DFT-r2SCAN gives In2Pd2Ti (Pmmn) an ε″ (interband, 0.5 eV) of 50, an ε″ (interband, 0.75 eV) of 37, an ε″ (interband, 1 eV) of 27, an ε″ (interband, 1.25 eV) of 28, an ε″ (interband, 1.5 eV) of 36 and an ε″ (interband, 2 eV) of 21.

DFT-r2SCAN predicts that Al3IrNiPtZr3 (P-6) has an ε″ (interband, 3 eV) of 15 and an ε″ (interband, 5 eV) of 11.

DFT-r2SCAN predicts that Mo3Nb2Ti2 (C2/m) has an ε″ (interband, 3 eV) of 21 and an ε″ (interband, 5 eV) of 15.

DFT-r2SCAN gives GaPd2Pt3 (C2/m) an ε″ (interband, 0.5 eV) of 119, an ε″ (interband, 0.75 eV) of 66, an ε″ (interband, 1 eV) of 46, an ε″ (interband, 1.25 eV) of 37, an ε″ (interband, 1.5 eV) of 31 and an ε″ (interband, 2 eV) of 21.

DFT-r2SCAN gives In3MoZr4 (P4/mmm) an ε″ (interband, 0.5 eV) of 35, an ε″ (interband, 0.75 eV) of 34, an ε″ (interband, 1 eV) of 42, an ε″ (interband, 1.25 eV) of 36, an ε″ (interband, 1.5 eV) of 26 and an ε″ (interband, 2 eV) of 24.

DFT-r2SCAN gives EuMgCdTl (F-43m) an ε″ (interband, 3 eV) of 11 and an ε″ (interband, 5 eV) of 3.6.

r²SCAN+rVV10 gives RhSe4V (Cm) an ε″ (interband, 0.5 eV) of 16, an ε″ (interband, 0.75 eV) of 17, an ε″ (interband, 1 eV) of 9.0, an ε″ (interband, 1.25 eV) of 9.1, an ε″ (interband, 1.5 eV) of 11 and an ε″ (interband, 2 eV) of 15.

DFT-r2SCAN predicts that La3Ir2PdSn3 (P-62m) has an ε″ (interband, 3 eV) of 18 and an ε″ (interband, 5 eV) of 9.6.

DFT-r2SCAN predicts that Pd8Au2Sn (C2/m) has an ε″ (interband, 3 eV) of 10 and an ε″ (interband, 5 eV) of 5.4.

DFT-r2SCAN predicts that AuRh3Y2 (R-3m) has an ε″ (interband, 0.5 eV) of 64, an ε″ (interband, 0.75 eV) of 58, an ε″ (interband, 1 eV) of 46, an ε″ (interband, 1.25 eV) of 38, an ε″ (interband, 1.5 eV) of 30 and an ε″ (interband, 2 eV) of 27.

DFT-r2SCAN predicts that V5W7 (C2/m) has an ε″ (interband, 0.5 eV) of 53, an ε″ (interband, 0.75 eV) of 38, an ε″ (interband, 1 eV) of 31, an ε″ (interband, 1.25 eV) of 30, an ε″ (interband, 1.5 eV) of 29 and an ε″ (interband, 2 eV) of 24.

r²SCAN+U gives NiO2Rh (Pmmm) an ε″ (interband, 0.5 eV) of 12, an ε″ (interband, 0.75 eV) of 11, an ε″ (interband, 1 eV) of 7.9, an ε″ (interband, 1.25 eV) of 4.6, an ε″ (interband, 1.5 eV) of 3.9 and an ε″ (interband, 2 eV) of 6.1.